Computed values

Task: estimate the rev-vdW-DF2 result for the band of the Hf-O stretch of O bonded to C and Hf (mixed with the rock of CH3 bonded to C; skeletal bend at CH bonded to two C and O; 2 modes per cell) at the reacting site after the step O-H* + Hf(OiPr)4 → O-Hf(OiPr)3* + iPrOH on SiO$_{2}$(101) (α-cristobalite, 4.9 single silanols/nm²) (in-plane cell area of 1.6 nm²) (remark: not checked against measurements; the product may have lower forms).
Answer: per-cell infrared absorption intensity for light polarized normal to the surface 1.0 km/mol

Q: What does r2SCAN+rVV10 give for the band of the rock of SiH2 bonded to Cl and Sn (one mode per cell) at the reacting site after the step SiH2Cl2(g) → SiH2Cl* + Cl* (at the two atoms of one dimer (bare Si and bare Sn)) on otherwise H-covered Si(001)-2×1 (2.4 nm² cell) (remark: not checked against measurements; the product may have lower forms)?
A: The per-cell infrared absorption intensity for light polarized normal to the surface is 0.1 km/mol.

Q: What does PBEsol give for the band of the Hf-Cl stretch of Cl bonded to Hf (the lower in wavenumber of 2 such; one mode per cell) at the reacting site after the step N-H* + HfCl4 → N-HfCl3* + HCl on β-Si3N4(10-10) with 4.5 NH2 and 4.5 NH per nm² (1.3 nm² cell) (remark: not checked against measurements; the product may have lower forms; less sure, as it couples to atoms that were held)?
A: The per-cell infrared absorption intensity for light polarized normal to the surface is 0.9 km/mol.